Calculated properties

a-HfO₂ with each replaced O exchanged for 2 F, 7.5 per nm², starting from the bare surface, recoil ejection of HfF5 from the surface, outward kick normal to the surface on all of HfF₅ including shared ligands, 2 Hf-F and 4 F-Hf bonds to the surface, Hf 1.82 Å below the highest atom, A = 1.19 nm², T = 0 K by RPBE on r2SCAN geometries (remark: not checked against measurements; a learned potential made the glass) => unrelaxed removal energy of neutral HfF₅ (all atoms fixed) 11.25 eV
I/Cu(111) at a coverage of 4.6 atoms/nm², recoil ejection of CuI from the surface, kick along the outward normal to the group CuI as a whole with ligands that it shared with its neighbours, which has 9 Cu-Cu and 2 I-Cu bonds to the surface and whose Cu lies 2.22 Å below the highest atom, 0.66 nm² cell at 0 K by RPBE on r2SCAN geometries (remark: the same calculation in r2SCAN missed its lab check on differences between elements' cohesive energies) => unrelaxed removal energy of neutral CuI (all atoms fixed) 3.01 eV